Calculations on holes in Ba2Si [Pnma] with HSE06 + SOC yield a 900 K Seebeck coefficient when doped to 1e+18 carriers per cubic centimeter of -23 uV/K.